Calculated properties

| compound | symmetry | method | result |
|---|---|---|---|
| Ba2Au3Sn4Bi | No. 115 | DFT-r2SCAN | width of hyperbolic range 0.00 eV; mean interband ε2 from 800 to 2500 nm 35 |
| Sr3Ag2Zn2 | No. 12 | DFT-r2SCAN | shear modulus 11.8 GPa; Young's modulus 31.5 GPa; Poisson ratio 0.34; density 4.94 g/cm³; hydrostatic bulk modulus 31.9 GPa; universal anisotropy index 0.29 |
| CrIr | No. 65 | DFT-r2SCAN | permittivity at 633 nm (ε1) 14; permittivity at 633 nm (ε2) 32 |
| KPb2P5O15 | Pc | DFT-r2SCAN | energy above hull 10 meV/atom; cohesive energy 5.11 eV/atom; density 4.37 g/cm³; formation energy with spin-orbit coupling -2.206 eV/atom |
| ScIrSi3 | No. 107 | DFT-r2SCAN | resistivity times mean free path along worst axis 20.4 ×10⁻¹⁶ Ω m² |
| LaZn3Al | Cmme | DFT-r2SCAN | reflectance (450 nm) 57 %; reflectance (550 nm) 53 %; reflectance (633 nm) 54 %; reflectance (650 nm) 54 % |
| WNi9Sb2 | No. 123 | DFT-r2SCAN | nearest neighbours (Ni–Ni) 2.51 Å; nearest neighbours (W–Ni) 2.51 Å; nearest neighbours (Ni–Sb) 2.58 Å |
| KHgTlTe | No. 216 | r²SCAN+rVV10 | mean Bader basin volume (K) 20.3 Å³; mean Bader basin volume (Hg) 34.6 Å³; mean Bader basin volume (Tl) 31.0 Å³; mean Bader basin volume (Te) 44.8 Å³ |
| Rb2SnAs2S6 | No. 147 | r²SCAN+rVV10 | field gradient Vzz (Rb) -0.66 ×10²¹ V/m²; field gradient's asymmetry (Rb) 0.00; quadrupole coupling size (Rb) 2.14 MHz; highest NQR line (Rb) 1.07 MHz; field gradient Vzz (Sn) -1.46 ×10²¹ V/m²; field gradient's asymmetry (Sn) 0.00 |
| K2SCl6 | No. 225 | r²SCAN+rVV10 | volume 24.7 Å³ per atom |
| tantalum(IV) telluride | No. 42 | r²SCAN+rVV10 | energy of formation -0.40 eV per atom |
| C7H12Cl6N6O6 | No. 5 | r²SCAN+rVV10 | energy above hull 134 meV/atom; cohesive energy 4.25 eV/atom; density 1.90 g/cm³ |
| FeNi6Ge | No. 123 | DFT-r2SCAN | magnetisation 0.84 T; spin polarisation at Fermi level -57 % |
| Rb3Ac2PaTe6 | C2/m | r²SCAN+rVV10 | field gradient Vzz (Ac) 5.43 ×10²¹ V/m²; field gradient's asymmetry (Ac) 0.10 |
| trimanganese diphosphide | No. 62 | DFT-r2SCAN | net moment 0.00 μB per atom |
| FrAmI3 | No. 63 | r²SCAN+rVV10 | magnetisation 0.35 T |